Computed values

RPBE gives a sheet of WMoSe3Te (uniaxially strained in-plane by -0.75%, normal to a shortest lattice vector) (remark: doubtful) an ionization potential (IP) of 5.14 eV.
HSE03 gives a sheet of HfTiS2Se2 (biaxial in-plane strain ε = -0.8%) an ionization potential (IP) of 5.94 eV.
DFT (r2SCAN) gives a sheet of CrOF an ionization potential (IP) of 6.99 eV.
SCAN predicts that a sheet of SnGeSe4 has an ionization potential (IP) of 5.99 eV.
DFT (PBE) predicts that a sheet of SnPt2SSe5 (uniaxially strained in-plane by +0.5%, normal to a shortest lattice vector) (remark: doubtful) has an ionization potential (IP) of 5.57 eV.
DFT (PBE) predicts that a sheet of ZrSSe has an ionization potential (IP) of 5.78 eV.
DFT (PBEsol) gives a sheet of BiInSe3 (remark: doubtful) an ionization potential (IP) of 5.70 eV.
DFT (PBE) predicts that a sheet of VTe2 has an ionization potential (IP) of 5.11 eV.
r2SCAN+rVV10 predicts that a sheet of MoSe2 (biaxial in-plane strain ε = +1%) has an ionization potential (IP) of 5.59 eV.
HSE06@PBE predicts that a sheet of BiSbTe3 has an ionization potential (IP) of 5.16 eV.
DFT (PBE) predicts that a sheet of WMoTe4 has an ionization potential (IP) of 4.72 eV.
DFT (PBEsol) gives a sheet of Ge2SSe (biaxial in-plane strain ε = +1.5%) an ionization potential (IP) of 4.63 eV.
hybrid DFT (HSE06) predicts that a sheet of NiPO3 (on the lattice of TiPO3) has an ionization potential (IP) of 8.45 eV.
DFT (PBEsol) gives a sheet of WMoS4 an ionization potential (IP) of 5.86 eV.
DFT (PBE) predicts that a sheet of Hf4P2TeSe3Cl2 (remark: doubtful) has an ionization potential (IP) of 5.05 eV.
PW91 predicts that a sheet of InSe has an ionization potential (IP) of 5.99 eV.
AM05 gives a sheet of Cd3ZnBr8 an ionization potential (IP) of 6.91 eV.
SCAN predicts that a sheet of SnSe2 (biaxial in-plane strain ε = +3%) has an ionization potential (IP) of 6.57 eV.
PBEsol+SOC predicts that a sheet of WSSe (+1.6% biaxial strain in its plane) (remark: doubtful) has an ionization potential (IP) of 4.95 eV.
TPSS gives a sheet of SnO an ionization potential (IP) of 5.15 eV.
HSEsol gives a sheet of Sn2SeS (fixed Ge2SeS cell) an ionization potential (IP) of 4.52 eV.
revPBE predicts that a sheet of AsSbSeTe2 (remark: doubtful) has an ionization potential (IP) of 4.93 eV.
DFT (PBE) gives a sheet of BaPbSn2F8 (+1.5% biaxial strain in its plane) an ionization potential (IP) of 6.02 eV.
rVV10 predicts that a sheet of W2Te3S (biaxial in-plane strain ε = +1.5%) (remark: doubtful) has an ionization potential (IP) of 5.23 eV.